Simulation summary

Within r2SCAN, NaCeSiS4 (#11) is found to have a per-atom electron population of the occupied Ce(5d) states of 1.7, a per-atom electron population of the occupied Ce(4f) states of 1.2, an occupied Ce 4f band center relative to the valence band maximum of -0.26 eV, a per-atom electron population of the occupied Si(3p) states of 2.2, a per-atom electron population of the occupied S(3p) states of 4.7 and an occupied S 3p band center relative to the valence band maximum of -3.19 eV.

LiAg2InCl6 (R3) was studied in r²SCAN + SOC, where its valence-band spin-splitting energy equals 27 meV, its valence-band linear Rashba/Dresselhaus spin-splitting coefficient equals 0.16 eV Å and its spin-orbit-induced spin splitting in the conduction band equals 0.00 meV.

Within r2SCAN, V5Zn2C3 (#166) is found to have an incompressibility of 186 GPa.

Within r2SCAN, Pd5SnBi (#123) is found to have a plasma frequency of 4.16 eV, an rms band velocity at the Fermi level of 5.34 ×10⁵ m/s, an interconnect figure of merit ρλ of 16.2 ×10⁻¹⁶ Ω m², a smallest principal plasma frequency of 4.15 eV, a maximum plasma energy ħω_p of 4.18 eV and a product of resistivity and electron mean free path along the most favourable axis of 15.9 ×10⁻¹⁶ Ω m².